| Crystal | System | Theory | Mean length of its F–Hf bonds with the surface prior to the kick [Å] | net Bader charge of the kicked fluorine atom prior to recoil [e] | avg. Bader charge (bonded Hf neighbors, pre-kick) [e] |
|---|---|---|---|---|---|
| monoclinic-phase HfO2 (-111), bare prior to replacing O with 2 F (0.8 per square nanometre) | recoil ejection of F from the surface, momentum imparted along the outward normal to the topmost atom, F, held to the surface by 3 F-Hf bonds, 1.31 nm² surface cell at 0 K | r2SCAN meta-GGA | 2.54 | -0.76 | 2.65 |